Simulation summary

Formula  Symmetry  System  Theory  Energy of substitution [eV]
Y2InAlN4  Pm  Pb substituting for Al, 1 in 4  DFT (PBEsol)  3.38